Crystal  Symmetry  Case  Theory  Result
Zn6S4SeTe  P3m1  neutral Te-on-Zn antisite defect (Te_Zn) (site 4 of 6), periodic cell with 36 atoms  HSE06@PBE  calculated widest band gap in the vicinity of the Fermi level 1.181 eV; calculated E_LUMO − E_HOMO 1.181 eV
HfSiC2(11-20)  R3m  9.8 Å thin film  PBEsol  electron affinity 3.00 eV
MnSiSb2(11-20)  P3m1  4.0 Å thin film  vdW-DF2  total magnetic moment per atom 0.89 Bohr magnetons per atom
Pb5S4Se  I4/mmm  (110) surface, 5.9 Å film  r2SCAN  electron affinity 2.65 eV
Sb4S3Te3  Cm  2D sheet, layer count 1  PET-OMat-S+D3(BJ) (machine-learned potential)  enthalpy of formation -0.13 eV atom⁻¹
WTiO4  Cm  -  PBEsol  unit-cell edge length a 12.14 angstrom; cell length b 3.886 angstrom; lattice parameter c 6.526 angstrom; angle β between the conventional lattice vectors a and c 110.1 degrees
strontium hafnate  Pnma  neutral Hf vacancy defect (Vac_Hf), periodic cell with 40 atoms  r2SCAN+D3(BJ)  total magnetic moment per cell 4 Bohr magnetons; max. atomic spin moment m_s 0.678 Bohr magnetons
ScInN2(11-20)  P3m1  5.3 Å thin film  PBEsol  electron affinity 3.55 eV
NiFe  -  (001) surface slab, approximately 9 Å in thickness, {10-10}-oriented in the parent hexagonal frame, manganese in place of the outermost iron  LDA (VWN)  total magnetic moment per atom 1.75 Bohr magnetons per atom
Co2Ni  P-3m1  -  SevenNet-0 (machine-learned potential)  average volume per atom 10.9 Å³ per atom
Ta3NbS8  P-3m1  -  r2SCAN+D3(BJ)  calculated energy band gap 0.00 eV
A15 V3Al  -  -  PBEsol  max. atomic spin moment m_s 0.196 Bohr magnetons
IrPtGeSi(100)  Pmn21  10.8 Å thin film  PBEsol  surface energy per unit area 1.95 J/m²
copper aluminate spinel  -  -  PBEsol  max. atomic spin moment m_s 0.628 Bohr magnetons
RuCoAl2(001)  P21  9.3 Å thin film  PBE  electronic DOS in a window of about ±0.2 eV centered on the Fermi energy 1.087 states/eV per atom
In3GaN4  Pm  -  PET-MAD-S 1.6 (machine-learned potential)  elastic Debye temperature θ_D 421.8 K